When Cd2Mg2SSe3 in P3m1 is calculated with GGA-PBEsol, the cell volume per atom is 26.2 Å³ per atom.